Computed values

r²SCAN+rVV10 predicts that a full inhibitor layer of butyltrihydroxysilane (bound by Si(nBu)(OH)3 → SiC4H11O3* + ½ H2) on bare (0001) face of ruthenium (5.1 molecules per nm² in a 1.57 nm² surface cell) has a maximum opening diameter after the weakest-bound molecule is lost of 1.7 Å.
r²SCAN+rVV10 gives a full inhibitor layer of butyl(dimethylamino)dimethylsilane (bound by SiMe2(nBu)(NMe2) → SiC8H20N* + ½ H2) on bare Mo(110) (1.54 nm² cell, 2.0 molecules per nm²) a maximum opening diameter after the weakest-bound molecule is lost of 3.0 Å, a surface coverage θ from the molecules' van der Waals radii of 0.95, a maximum gap diameter, d_max of 1.3 Å and a mean h_top of the molecules, measured from the surface of 6.8 Å.
r²SCAN+rVV10 gives a full inhibitor layer of 1-hexyne (bound by BuCCH → C6H9* + ½ H2) on bare (110) face of tungsten (5.4 molecules per nm² in a 1.48 nm² surface cell) (remark: the full layer's count is a toss-up) a maximum opening diameter after the weakest-bound molecule is lost of 0.6 Å, a surface coverage θ from the molecules' van der Waals radii of 0.99, a maximum gap diameter, d_max of 0.3 Å and a mean h_top of the molecules, measured from the surface of 7.4 Å.